Computed values

Crystal; Space group; Case; Method; Result
MnP-type platinum silicide; -; -3.6% (001) biaxial strain, out-of-plane dimension fixed; TPSS; mean density of states in a window of roughly ±0.2 eV centred on EF 0.241 states/eV per atom
CuInO2 (copper indium oxide); P4mm; -; LDA; "mean density of states in a window of roughly ±0.2 eV centred on EF 0.298 states/eV per atom; mean Fermi speed 5.656 10⁵ m/s"
Ti2W3CN4; P3m1; -; MS2; mean density of states in a window of roughly ±0.2 eV centred on EF 0.395 states/eV per atom
ZrTa3Si4; Pmm2; pressurized to 4 GPa; PBE; mean density of states in a window of roughly ±0.2 eV centred on EF 0.445 states/eV per atom